HSEsol predicts that the (10-10) surface of BaZrO3 (space group R-3c) (5.1 Å film) has a theoretical E_g of 4.17 eV. Experiment gives bulk BaZrO3 (cubic perovskite, Pm-3m) a band gap of 5.3 eV. DFT-PBEsol predicts that neutral tin on the platinum site (11-fold site) in Pt5AlSn (space group P4/mmm) (relative to the pure elements, supercell of 28 atoms) has a formation energy E_f of -0.15 eV. DFT-r2SCAN predicts that the (010) surface plane of Cs6AlSb3 (space group P21/m) (slab thickness = 12.9 Å) has an E_vac − E_CBM of 1.58 eV. DFT-PBEsol predicts that the neutral platinum vacancy (site 1 of 3) in Pt5Pd3 (space group R-3m) (32-atom simulation cell, Pd-rich chemical potentials) has a formation energy E_f of 1.36 eV.